Simulation summary

Cl substituting for O (4-fold site) in Na4MoN2O2 (P-1) (1 in 8) was studied in DFT (r2SCAN) (remark: doubtful: differences from other cells or methods may come from unequal k-meshes, smearings or other settings), where its maximum local spin moment equals 0.340 μ_B.
Within HISS, Ba2 Cu1 O6 U1(100) (I4/m, tetragonal) (d_slab = 11.4 Å) is found to have a maximum local spin moment of 0.777 μ_B.
A neutral F vacancy in BaSrCu2S2F2 (P4mm) (32-atom cell) was studied in DFT-PBEsol, where its maximum local spin moment equals 0.029 μ_B.
The (100) surface of Sr2CoTcO6 (I4/m) (10.9 Å film) was studied in HISS (remark: not the ground state), where its maximum local spin moment equals 2.957 μ_B.
Co3 Ni2 Pd5 (P3m1, trigonal) was studied in hybrid DFT (HSE06), where its maximum local spin moment equals 2.317 μ_B.
A two-dimensional (2D) nanosheet of C1 Ni1 O5 (P1, triclinic) (2 layers thick) was studied in rVV10 (remark: doubtful: the run may have ended in a false, metastable or unconverged electronic or spin state), where its maximum local spin moment equals 1.101 μ_B.
Br2 Cl4 K2 Mn1(101) (I4/mmm, tetragonal) (d_slab = 11.3 Å) was studied in DFT (r2SCAN), where its maximum local spin moment equals 3.068 μ_B.
Within DFT (r2SCAN), Ba1 Fe1 La1 O4(100) (I4mm, tetragonal) (d_slab = 3.8 Å) is found to have a maximum local spin moment of 3.755 μ_B.
Fr3 Mn1 O4 (Imm2, orthorhombic) was studied in DFT (r2SCAN), where its maximum local spin moment equals 1.560 μ_B.
As1 Cu1 F5 (C2/c, monoclinic) was studied in HLE16 (remark: not the ground state), where its maximum local spin moment equals 0.000 μ_B.
Within MVS, Ca3 Gd4 O9 (R3, rhombohedral) is found to have a maximum local spin moment of 6.768 μ_B.
CeC3O6H3 (R3m, rhombohedral) was studied in hybrid DFT (HSE06), where its maximum local spin moment equals 0.950 μ_B.